Calculated properties

When a Zn atom (bonded to 5 O; 3.92 Å from the defect) at an O vacancy holding one H (charge -1; as H on metal; the missing O was bonded to 1 In, 2 Ga and 1 Zn; nearest metals Ga at 1.7 Å, Zn at 2.1 Å, In at 2.3 Å, Ga at 2.6 Å and Ga at 3.4 Å) in amorphous In-Ga-Zn oxide (In:Ga:Zn = 1:4:1) is calculated with r²SCAN (remark: such values missed their lab check; a learned potential made the glass; metals trap two of the electrons, and in HSE06 such forms are almost never as stable as charge +1; includes a lasting rearrangement of the glass), the ⁶⁷Zn C_Q is 22.0 MHz and the EFG asymmetry parameter η is 0.49.
When gaseous MoCl4(OiPr) (name: tetrachloro(isopropoxo)molybdenum) is calculated with G0W0@ωB97X-D3(BJ)//ωB97X-D3(BJ) (remark: not checked against measurements), the vertical ionization energy from occupied level 7 (counted from the HOMO, degenerate levels as one) is 11.8 eV, the vertical ionization energy from occupied level 8 (counted from the HOMO, degenerate levels as one) is 12.4 eV, the vertical ionization energy from occupied level 9 (counted from the HOMO, degenerate levels as one) is 12.6 eV, the vertical ionization energy from occupied level 10 (counted from the HOMO, degenerate levels as one) is 12.8 eV, the vertical ionization energy from occupied level 11 (counted from the HOMO, degenerate levels as one) is 13.2 eV and the vertical ionization energy from occupied level 12 (counted from the HOMO, degenerate levels as one) is 13.3 eV.
When the aqueous cleavage of the Si-N bond of Si(OSi(OH)3)(OH)2-NHSiH3 (a cluster model of nitride with silica on it) by HF with HCl (3 additional explicit water molecules, 1 M preassociated etchant, associative pathway) is calculated with ωB97M-V/SMD//B3LYP-D4 (remark: this method missed its lab check; the change with temperature is unreliable; ωB97M-V's Si-N barriers are far below those from measured etch rates), the activation free energy at 80 °C (largest rise from the reactants or any earlier minimum) is 23.4 kJ/mol and the log10(k_Eyring/s⁻¹) per bond at 80 °C with 1 mol/L pre-associated etchant is 9.4.
When a Ga atom (bonded to 4 O; 3.17 Å from the defect) at an O vacancy (charge 0; the missing O was bonded to 3 Ga; nearest metals Ga at 1.5 Å, Ga at 1.6 Å, Ga at 2.1 Å, Ga at 3.2 Å and Ga at 3.4 Å) in amorphous Ga2O3 is calculated with r²SCAN (remark: not checked against measurements; a learned potential made the glass; with the core hole its sign may differ), the initial-state Ga 1s core-level shift (CLS) from the mean Ga binding energy in the defect-free film is 0.06 eV and the change in the atom's initial-state Ga 1s binding energy on introducing the defect is 0.11 eV.
When a single boron atom on the (100) face of tantalum is calculated with r2SCAN+rVV10 (remark: not checked against measurements), the ΔE_ads from the free atom (negative = exothermic) is -7.598 eV.
When ordered As-for-Ge substitution (1 per 16 Ge sites) in Ge (Fd-3m) (neutral Ge15As supercell, space group F-43m, (111)[11-2] shear, all other stress components relaxed) is calculated with HSE06 on r2SCAN geometries (remark: on a coarse k-mesh that may miss the band edges), the E_g at the highest stress reached in r2SCAN (highest filled to lowest empty state, 0 if the impurity supplies carriers) is 0.00 eV.
When Zn-substituted 4H-SiC (P63mc, 2.78% of C atoms replaced, dopant density 1.3×10²¹ cm⁻³) (ordered neutral h-site dopants, 4 Si neighbors, undoped-host lattice (r2SCAN), site sym. 3m, w/o SOC) is calculated with LAK on r2SCAN geometries (remark: not checked against measurements), the computed E_C − E_V of the undoped host is 3.008 eV.
We ran r2SCAN-D4//ωB97X-D3(BJ) on the reactant complex of the gas-phase protolysis Ga(OH)2F + H2O → Ga(OH)3 + HF (singlet) (remark: not checked against measurements) and found that its relative enthalpy at 298 K (vs. separated reactants) is -81.3 kJ/mol.
We ran RPBE on r2SCAN+rVV10 geometries on a short-circuited Mo(110)/wurtzite Al0.67Sc0.33N(0001)/Mo(110) capacitor (8 cation planes thick, ordered alloy with zigzag chains of the rarer cation, bcc Mo strained to fit the film, abrupt single-domain model, polarized from bottom to top, with one N moved from the film's outermost layer into the electrode at the top interface, one per 83 Å², neutral cell) (remark: not checked against measurements) and found that its energy change on moving that nitrogen atom into the electrode is 1.87 eV.
We ran HSE06 on a vacancy of Mo beside O on Te's site in free-standing monolayer 2H-MoTe2 (remark: such sites, shapes and spins missed their lab check) and found that its Bader (QTAIM) charge of the O atom, q = -1 is -1.03 e, its separation between the O atom and its closest neighbour, Mo, for q = -2 is 1.89 Å and its Bader (QTAIM) charge of the O atom, q = -2 is -1.02 e.
When vanadium (V, which isn't a vacancy) on Ti's site in rutile TiO2 (P42/mnm) (charge -1, spin 1, about D2h symmetry, nucleus: O with 2 Ti at 1.91 to 1.93 Å and 1 V at 2.00 Å, 2.0 Å from the atom with the most spin, mean of 2 alike) is calculated with HSE06, the ¹⁷O hyperfine coupling (A_xx + A_yy + A_zz)/3 is 3.10 MHz, the uniaxial hyperfine constant b of the oxygen-17 nucleus (A∥ = a + 2b) is 1.02 MHz, the ¹⁷O NQCC is -1.53 MHz, the EFG asymmetry parameter η is 0.71, the integrated spin magnetization in the atom's Voronoi volume is 0.005 electrons and the integrated s spin density inside the atomic PAW sphere is -0.001 electrons.
When tin replacing one silicon atom 2.3 Å beneath the tetragonal MoSi2(110) surface terminated by molybdenum and silicon is calculated with BEEF-vdW on rescaled rev-vdW-DF2 geometries (remark: the same calculation in rev-vdW-DF2 missed its lab check on pure metals), the substitutional energy of Sn at the Si site (reference states: crystalline α-Sn and Si) is 2.28 eV and the segregation energy relative to the equivalent site 4.5 Å below the surface (negative if this site is favored) is 0.08 eV.